Task: estimate the PBEsol on rescaled r2SCAN geometries result for interstitial P ($\mathrm{P_{i}}$) in iridium oxide [P4$_{2}$/mnm, no. 136] (p(PH$_{3}$) = p(H$_{2}$) = 1 bar, assuming no compound formation) (remark: not checked against measurements).
Answer: log10 of the solubility in P atoms per host atom (100 °C) -30.8, log10 of the solubility in P atoms per host atom (400 °C) -17.0 and log10 of the solubility in P atoms per host atom (800 °C) -10.5

Q: What does RPBE on rescaled r2SCAN geometries give for interstitial P ($\mathrm{P_{i}}$) in palladium [Fm$\bar{3}$m, no. 225] (p(P2) = 1 bar, compound formation neglected) (remark: not checked against measurements; run without spin, though r2SCAN would give the crystal moments; beyond the dilute limit, so only a formal value)?
A: The log10 of the solubility in P atoms per host atom (100 °C) is 19.6, the log10 of the solubility in P atoms per host atom (400 °C) is 8.6 and the log10 of the solubility in P atoms per host atom (800 °C) is 3.6.